amorphous In-Ga-Zn oxide (In:Ga:Zn = 1:4:1), O atom (bonded to 2 In, 1 Ga and 1 Zn; 3.03 Å from the defect) at an O vacancy (charge 0; the missing O was bonded to 3 Ga; nearest metals Ga at 1.2 Å, Ga at 1.7 Å, Ga at 3.0 Å, Zn at 3.1 Å and Ga at 3.5 Å)
functional: DFT (r2SCAN)
remark: not checked against measurements; a learned potential made the glass; with the core hole its sign may differ
initial-state ΔBE(O 1s) vs. the O mean in the defect-free film: -0.20 eV
initial-state O 1s core-level binding energy shift relative to the same atom in the defect-free structure: -0.17 eV

amorphous Ga-Zn oxide (Ga:Zn = 5:1), O atom (bonded to 2 Ga; 3.97 Å from the defect) at an O vacancy (charge 0; the missing O was bonded to 3 Ga; nearest metals Ga at 1.5 Å, Ga at 1.6 Å, Ga at 2.8 Å, Ga at 3.1 Å and Ga at 3.7 Å)
functional: DFT (r2SCAN)
remark: not checked against measurements; a learned potential made the glass; with the core hole its sign may differ
initial-state ΔBE(O 1s) vs. the O mean in the defect-free film: -0.41 eV
initial-state O 1s core-level binding energy shift relative to the same atom in the defect-free structure: 0.30 eV